Computed values

- orthorhombic K3ScSb2 (Ibam): r²SCAN+rVV10 mean Bader charge (K) 0.75 e, mean Bader charge (Sc) 1.54 e, mean Bader charge (Sb) -1.90 e
- LaAgOS (Pcca): r2SCAN mean Bader charge (Ag) 0.29 e, mean Bader charge (La) 2.07 e, mean Bader charge (O) -1.34 e, mean Bader charge (S) -1.03 e